Computed values

1. the gas-phase reaction Hf(CH3O)3Cp + HOSiH2OSiH2OH → Hf(OSiH2OSiH2OH)(CH3O)2Cp + CH3OH, path: direct proton transfer from the second OH; second reactant: a molecular model of a pair of neighbouring silanols; surface modeled: silica: ωB97X-D3(BJ) entropy of activation at 298 K and 1 bar (singlet pathway, from separated reactants) -262.5 J/(mol K), change in zero-point energy on going from the free reactants to the singlet transition state 5.6 kJ/mol
2. free pair of neutral titanium and rhodium atoms, lowest state found, impact parameter b = 0, vs. Ecm: scalar-relativistic PBE0 (remark: not checked against measurements) r_min at 1 eV 1.535 Å, r_min at 3 eV 1.488 Å, r_min at 10 eV 1.378 Å, r_min at 30 eV 1.220 Å, r_min at 100 eV 1.003 Å, r_min at 300 eV 0.799 Å
3. one Pd atom on free-standing monolayer 1T-PtSe2 with one Pt vacancy: rev-vdW-DF2 on r2SCAN+rVV10 geometries (remark: not checked against measurements; may not be converged; a much deeper state that heals the lattice may be missing; the highest hop lies on one face, not in the crossing) out-of-plane migration barrier through the layer, starting at the deepest site 2.01 eV
4. Si0.5Ge0.5(100), with OH on each dimer's Si and H on its Ge, on alternate sides of the row, etch step (*Ge)(*GeH)(*Si)Si(OH) + H2O(g) + H2O(g) → (*GeH)(*Si)Si(OH)2 + *GeH + H2O(g) (H2O breaking the Si-Ge back bond, with a second H2O as the proton's relay), at the Si that starts bonded to O at 1.66, Si at 2.36, Ge at 2.39 and Ge at 2.47 Å, whose 2.39 Å bond breaks, 1.22 nm² cell: r2SCAN+rVV10 (remark: not checked against measurements; one random arrangement of the alloy) pre-reaction coadsorption energy of the two molecules (negative values indicate binding) -1.36 eV, reaction energy from separated reactants to separated products -0.33 eV, ΔEr for the most favorable site identified (isolated reactants → isolated products) -0.42 eV, E(adsorbed products) − E(separated reactants) -1.04 eV, desorption energy of the gas-phase product 0.70 eV
5. ferroelectric orthorhombic hafnium(IV) oxide, N_O, charge +2, spin 1/2, on the O site with 3 Hf at a mean 2.10 Å, about C1 symmetry, nucleus: Hf with 6 O at 2.05 to 2.20 Å and 1 N at 2.20 Å, 2.2 Å from the atom with the most spin: DD-PBE0 on HSE06 geometries (remark: the electron may be partly the host's own; the isotropic part lacks core polarization) ¹⁷⁷Hf Fermi contact hyperfine interaction -13.3 MHz, dipolar ¹⁷⁷Hf hyperfine coupling constant T (A∥ = a_iso + 2T) -0.21 MHz
6. Si-site vacancy near SiO2 on Si(001), model #3, 2.0 Å on the Si side of interface 2, site bonded to 4 Si atoms: HISS (remark: one site in one model; one charge is only metastable; a nearby site is lower; a lower state of another sort isn't counted; the same calculation in HSE06 missed its lab check) (+2/+1) charge transition level above the Si VBM -0.22 eV
7. bare TiN(100) surface, N atom (bonded to 2 C and Hf, and to Ti of the surface; N-C 1.46 to 1.47 Å, N-Hf 2.29 Å, N-surface Ti 2.28 Å; one of 2 alike) of intact adsorbed HfCp(NMe2)3, at a coverage of 0.86/nm²: RPBE ΔSCF on r2SCAN+rVV10 geometries (remark: its lab check passed, but had no case like this; the hole is probably overscreened in this small cell) N 1s core-level binding energy relative to EF (calibrated against one experimental peak) 399.10 eV, N 1s binding energy shift relative to the substrate peak 1.88 eV
8. gas-phase dissociative electron attachment e⁻ + ZrEt → Zr + C2H5⁻: CCSD(T)//ωB97X-D3(BJ) (remark: not checked against measurements; a ground state's spin is unsure; an atom's spin-orbit lowering may be too small) thermochemical threshold at 0 K 2.61 eV
9. the reactant complex of the gas-phase ligand exchange MoBr4 + Al(CH3)2Cl → MoBr3Cl + Al(CH3)2Br, triplet: ωB97X-D3(BJ) r_Mo–Br (bond cleaved in the reaction) 2.46 Å, Mayer bond order (MBO) of the Mo–Br bond cleaved during the reaction 0.86, r_Al–Cl (bond cleaved in the reaction) 2.11 Å, Mayer bond order (MBO) of the Al–Cl bond cleaved during the reaction 1.17, Mo–Cl distance (bond formed in the reaction) 3.99 Å, Mo–Cl Mayer BO (bond made in the reaction) 0.00
10. cubic perovskite strontium titanium trioxide, N_O: HSE06 closest nitrogen–oxygen distance, charge state +3 1.25 Å, magnitude of the N displacement from its lattice site for defect charge +3 0.33 Å, closest nitrogen–oxygen distance, charge state +2 1.34 Å, magnitude of the N displacement from its lattice site for defect charge +2 0.11 Å, closest nitrogen–titanium distance, charge state -1 1.85 Å, magnitude of the N displacement from its lattice site for defect charge -1 0.01 Å
11. TaAs (tantalum monoarsenide) (I41md), free-standing (112) nanofilm (thickness 1.8 nm), 16-atomic-layer slab, asymmetrically terminated, topmost layer Ta, 300 K, J ∥ [11-1]: RPBE on rescaled r2SCAN geometries (remark: not checked against measurements; functionals differ widely on its moments) Sharvin conductance per unit width with EF shifted by -0.2 eV 2.67 G₀/nm, Sharvin conductance per unit width with EF shifted by -0.1 eV 3.19 G₀/nm, Sharvin conductance per unit width with EF shifted by +0.1 eV 3.55 G₀/nm, Sharvin conductance per unit width with EF shifted by +0.2 eV 3.09 G₀/nm
12. amorphous oxide with a metal composition of In:Ga:Zn = 2:2:1, O atom (bonded to 3 In and 1 Ga; 2.56 Å from the defect) at interstitial H (charge -1; as a hydroxyl; nearest metals Ga at 2.4 Å, In at 2.6 Å, In at 2.6 Å, In at 2.6 Å and In at 2.9 Å): r²SCAN (remark: such values missed their lab check; a learned potential made the glass; it may ionize in a larger cell; metals trap two of the electrons, and in HSE06 such forms are almost never as stable as charge +1) electric quadrupole coupling constant C_Q of the O-17 nucleus 3.27 MHz, η (EFG) 0.16